La3Ga4 in Immm, orthorhombic was studied in r²SCAN, where its shear elastic modulus equals 34.1 GPa, its Young's modulus of elasticity equals 85.0 GPa, its Poisson coefficient equals 0.25, its density equals 6.27 g/cc, its bulk modulus B equals 55.6 GPa and its universal anisotropy index A^U equals 0.64.

AsS2 in P21 was studied in r2SCAN+rVV10, where its shear elastic modulus equals 12.3 GPa, its Young's modulus of elasticity equals 30.0 GPa, its Poisson coefficient equals 0.22, its density equals 3.39 g/cc, its bulk modulus B equals 17.7 GPa and its universal anisotropy index A^U equals 1.2.

Within r²SCAN, MoCo3Al2 in P4/mmm, tetragonal is found to have a shear elastic modulus of 124 GPa, a Young's modulus of elasticity of 300 GPa, a Poisson coefficient of 0.21, a density of 7.50 g/cc, a bulk modulus B of 170 GPa and a universal anisotropy index A^U of 0.64.

Within r²SCAN, Zr5ZnSb3 in P6_3/mcm, hexagonal is found to have a shear elastic modulus of 75.2 GPa, a Young's modulus of elasticity of 187 GPa, a Poisson coefficient of 0.24, a density of 7.80 g/cc, a bulk modulus B of 122 GPa and a universal anisotropy index A^U of 0.09.

Pb4Os6O19 in I23 was studied in r²SCAN, where its shear elastic modulus equals 51.0 GPa, its Young's modulus of elasticity equals 136 GPa, its Poisson coefficient equals 0.33, its density equals 9.66 g/cc, its bulk modulus B equals 133 GPa and its universal anisotropy index A^U equals 1.1.

ScPd5Pt6 in Immm, orthorhombic was studied in r²SCAN, where its shear elastic modulus equals 69.5 GPa, its Young's modulus of elasticity equals 188 GPa, its Poisson coefficient equals 0.35, its density equals 15.8 g/cc, its bulk modulus B equals 215 GPa and its universal anisotropy index A^U equals 0.77.

In the lab, TaSe2 (2H, P63/mmc) shows a density of 8.66 g/cm³. In the lab, TaSe2 (phase not stated) shows a bulk modulus of 44 GPa. 4Hc-tantalum diselenide in P6_3mc, hexagonal was studied in r2SCAN+rVV10, where its shear elastic modulus equals 28.2 GPa, its Young's modulus of elasticity equals 70.5 GPa, its Poisson coefficient equals 0.25, its density equals 8.41 g/cc, its bulk modulus B equals 35.6 GPa and its universal anisotropy index A^U equals 4.7.

Within r²SCAN, PaAs2 in P4/nmm is found to have a shear elastic modulus of 62.9 GPa, a Young's modulus of elasticity of 160 GPa, a Poisson coefficient of 0.27, a density of 9.65 g/cc, a bulk modulus B of 115 GPa and a universal anisotropy index A^U of 0.13.

As measured, KPr(SO4)2 (P-1) has a density of 3.81 g/cm³ (pycnometry). KPr(SO4)2 in P-1, triclinic was studied in r²SCAN, where its shear elastic modulus equals 27.0 GPa, its Young's modulus of elasticity equals 68.7 GPa, its Poisson coefficient equals 0.27, its density equals 3.86 g/cc, its bulk modulus B equals 48.7 GPa and its universal anisotropy index A^U equals 1.0.

Within r2SCAN+rVV10, TeSe in Fm-3m, cubic is found to have a shear elastic modulus of 10.3 GPa, a Young's modulus of elasticity of 29.4 GPa, a Poisson coefficient of 0.43, a density of 6.42 g/cc, a bulk modulus B of 68.0 GPa and a universal anisotropy index A^U of 11.

Within r²SCAN, CaPdTeO6 in P-31c is found to have a shear elastic modulus of 56.2 GPa, a Young's modulus of elasticity of 145 GPa, a Poisson coefficient of 0.29, a density of 5.28 g/cc, a bulk modulus B of 102 GPa and a universal anisotropy index A^U of 0.66.

Within r²SCAN, HfTi3N4 in Cmmm, orthorhombic is found to have a shear elastic modulus of 189 GPa, a Young's modulus of elasticity of 464 GPa, a Poisson coefficient of 0.23, a density of 7.80 g/cc, a bulk modulus B of 285 GPa and a universal anisotropy index A^U of 0.15.

Within r2SCAN+rVV10, Bi3Sb2 in Cm, monoclinic is found to have a shear elastic modulus of 20.1 GPa, a Young's modulus of elasticity of 51.1 GPa, a Poisson coefficient of 0.27, a density of 8.58 g/cc, a bulk modulus B of 33.1 GPa and a universal anisotropy index A^U of 2.4.

BiAlTeO6 in P-31c, trigonal was studied in r²SCAN, where its shear elastic modulus equals 77.6 GPa, its Young's modulus of elasticity equals 200 GPa, its Poisson coefficient equals 0.29, its density equals 6.81 g/cc, its bulk modulus B equals 152 GPa and its universal anisotropy index A^U equals 0.66.

Pd4Pt5Cu in P4/mmm, tetragonal was studied in r²SCAN, where its shear elastic modulus equals 63.4 GPa, its Young's modulus of elasticity equals 174 GPa, its Poisson coefficient equals 0.37, its density equals 16.5 g/cc, its bulk modulus B equals 223 GPa and its universal anisotropy index A^U equals 0.74.

Within r²SCAN, La2PtAg in P2_1/m, monoclinic is found to have a shear elastic modulus of 13.1 GPa, a Young's modulus of elasticity of 36.9 GPa, a Poisson coefficient of 0.41, a density of 8.96 g/cc, a bulk modulus B of 65.1 GPa and a universal anisotropy index A^U of 1.2.